Computed values

| crystal | method | result |
|---|---|---|
| S-doped Mo Σ13(320) GB (substitutional, open site + tight site) | PET-MAD (a learned potential, grain ang: 16, relaxed ang: 11) | grain boundary segregation energy per defect -1.79 eV; grain boundary energy 0.0817 J/m2; volume expansion per unit boundary area 0.914 angstrom |
| a Σ5(310) grain boundary in Cu with S for its tight atom, in a 2-fold cell | PET-MAD (a learned potential) | grain boundary segregation energy per defect -0.749 eV; grain boundary energy 0.652 J/m2; volume expansion per unit boundary area 0.609 angstrom |
| a Σ5(310) grain boundary in Mo with C in hole 1 and C in hole 2 and C for its roomy atom | PET-MAD (a learned potential) | grain boundary segregation energy per defect -1.45 eV; volume expansion per unit boundary area 1.06 angstrom |
| (10-15) GB in Ru with two substitutional S solutes, one at the site of large Voronoi volume and one at the site of small Voronoi volume | PET-MAD (a learned potential) | grain boundary segregation energy per defect -1.01 eV; grain boundary energy 0.698 J/m2; volume expansion per unit boundary area 0.948 angstrom |